Calculated properties

DFT-HSE06 run on ZrCe3O7 (Cmcm) finished: calculated least direct gap = 0.42 eV
DFT-HSE06 run on CsNpGe2Br8 (R-3) finished: calculated least direct gap = 3.12 eV